Calculated properties

compound; symmetry; system; functional; remark; result
SrBi2O6; P-31m; -; the study of doping limits (r2SCAN, against HSE06's band edges); -; "upper limit of the Fermi level under n-type doping, measured down from the CBM -1.12 eV; p-type dopability limit above the valence band edge 1.93 eV"
MoO(PO4); P4/n; -; r2SCAN+U; -; "shear modulus μ 47 GPa; elastic modulus (E) 109 GPa"
Li4IrO4; I4/m; -; r2SCAN; -; "shear modulus μ 27 GPa; elastic modulus (E) 72 GPa"
Pd6Au5Bi; Immm; -; r2SCAN; -; total magnetic moment per atom 0.00 μB per atom
MoSb2O6; Fmm2; -; r2SCAN+rVV10; -; total magnetic moment per atom 0.00 μB per atom
Ga3W(NO2)4(NO3)16; P1; (110) surface; r2SCAN+rVV10; perhaps lowered by a distortion; surface formation energy 0.19 J/m2
Eu2Co2I; P63/mmc; -; r2SCAN; -; E_f -0.58 eV atom⁻¹
Mg2Al2S5; P-3m1; -; HSE06; -; calculated smallest direct gap 3.19 eV
YAlSe3; P21/c; gap: HSE06, wavelength: 589, thickness: 500; r2SCAN with independent particles and HSE06's gap, at long wavelengths; -; "n(0) (IPA) 2.39; independent-particle birefringence Δn in the long-wavelength limit 0.010"
CuGa3As2Te2; P-4m2; -; r2SCANh; -; average volume per atom 24.8 Å3/atom
Bi2NiO6; P42/mnm; (110) facet; r2SCAN+U; -; energy change upon CO adsorption on a metal or metalloid ion -0.43 eV
Hg8Cd15PtSe16S8; P1; -; r2SCAN+rVV10; -; "largest atom-resolved magnetic moment 0.74 μB; net magnetization 0.00 T; energy of the lowest non-ferromagnetic order relative to the ferromagnetic state -5 meV per magnetic atom"